Calculated properties

Calculations on a substrate-free layer, 0.66 nm thick, parallel to the (100) plane of tantalum mononitride (space group Fm-3m, No. 225) (3-atomic-layer film with current flowing along [001] at 300 K) with PBEsol + non-self-consistent spin-orbit coupling on rescaled r2SCAN geometries (remark: not checked against measurements) yield a Sharvin conductance per unit width with E$_F$ shifted by -0.2 eV of 11.6 G₀/nm, a Sharvin conductance per unit width with E$_F$ shifted by -0.1 eV of 12.4 G₀/nm, a Sharvin conductance per unit width with E$_F$ shifted by +0.1 eV of 12.9 G₀/nm and a Sharvin conductance per unit width with E$_F$ shifted by +0.2 eV of 12.4 G₀/nm.
With GGA-PBEsol, we obtain for randomly placed Sn atoms on Si sites in CoSi2 (space group Fm-3m) (2.9 per 100 lattice sites, or 4% of the Si sites) a density of states at the Fermi level of 0.33 states/(eV atom).
With r2SCAN+rVV10, we obtain for WCl$_5$ on free-standing monolayer MoS$_2$ with 1/16 of the top-layer S atoms removed (coverage 0.72 per nm², reacted: split into WCl4 (unbound) and Cl (on Mo), 1 W-Cl bond opened) (remark: not checked against measurements; other products may be lower) a reactive chemisorption energy, gas-phase reference (negative = exothermic) of -0.78 eV.
With r²SCAN, we obtain for In2O3 (Ia-3) with S on 4.17% of the O sites (1.9×10²¹ cm⁻³) (periodic array of neutral dopants, at the undoped r2SCAN lattice, no spin-orbit coupling) (remark: not checked against measurements) a ratio of free-carrier concentration in the host bands to dopant concentration of 0.00.
With r2SCAN+rVV10//rev-vdW-DF2, we obtain for the reaction Al(CH3)3* → Al(CH3)2* + CH3* on Al-terminated RuAl(100) precovered with 2.5 Me-amd per nm² (1.61 nm² cell, Me-amd: N,N'-dimethylacetamidinate) (remark: this method puts whole depositions too far uphill) a surface reaction energy ΔE, each adsorbate in its own cell of 0.21 eV.
Calculations on brittle cleavage along a (111) sheet of La solutes occupying Rh lattice sites in rhodium metal (space group Fm-3m, No. 225) (4.0 La atoms/nm² (1 per 4 primitive surface cells), charge-neutral supercell, cleaved between atomic layers 2.19 Å apart) with r2SCAN+rVV10 on r2SCAN geometries (remark: the same calculation in r2SCAN missed its lab check; r2SCAN probably overstates the clean faces' magnetism) yield a relaxed ΔW$_{sep}$ per La atom (bulk-to-surface E$_{seg}$, negative if embrittling) of -3.14 eV and a relative change in relaxed W$_{sep}$ vs. the pure crystal of -37.8 %.
With r2SCAN ΔSCF on r2SCAN+rVV10 geometries, we obtain for a surface O atom (bonded to 3 In, and to Al of the adsorbate; 0.4 Å below the adsorbate-free surface's top heavy atom) beside the adsorbed product of the step O-H* + AlCl3 → O-AlCl2* + HCl on bixbyite (Ia-3) In$_2$O$_3$ with a hydroxylated (111) face carrying bridging OH at an areal density of 3.4 nm⁻² (surface coverage 0.56 nm⁻²) (remark: its lab check passed, but had no case like this; the product may have lower forms) an O 1s core-level binding energy (CLBE, from the surface's pre-adsorption vacuum level, aligned to one measured peak) of 534.59 eV, an O 1s core-level shift with respect to the substrate line of 0.72 eV, an O 1s initial-state shift vs. the substrate line of 0.20 eV and a final-state contribution to the O 1s core-level shift relative to the substrate peak of 0.52 eV.
With rev-vdW-DF2, we obtain for the band of the O-H stretch of weakly hydrogen-bonded OH bonded to Si (the higher in wavenumber of 2 such; 3 modes per cell) at the reacting site after the step O-SiMe3* + [AlMe2(OiPr)]2 → O-Al2Me3(OiPr)2* + SiMe4 (earlier: SiMe3(NMe2) binds at O-H and loses NMe2 as HNMe2) on α-cristobalite SiO$_2$(101) surface with 4.9 single silanol groups per nm² (simulation cell of 1.6 nm²) (remark: not checked against measurements; the product may have lower forms) an infrared intensity per cell for polarization perpendicular to the surface of 72 km/mol.